DFT results

r2SCAN+rVV10 run on C8H7BrO2Ru [P-1] finished: electron effective mass at 4° from [110] = 1.2 mₑ, electron effective mass at 10° from [1−10] = 9.8 mₑ
r2SCAN+rVV10 run on NaAgBr4 [P21/c] finished: electron effective mass at 17° from the normal to the ab plane = 0.64 mₑ, me* at 17° from a = 0.97 mₑ, electron effective mass along b = 3.1 mₑ
r2SCAN meta-GGA run on MoSi2-type OsAl2 finished: mn* parallel to the (001) plane = 0.73 mₑ, electron effective mass me* along the c direction = 0.60 mₑ
r2SCAN+rVV10 run on C9H12N4O4S [P-1] finished: effective electron mass along a direction 16° from [010] = 2.8 mₑ, me* at 8° from a = 13 mₑ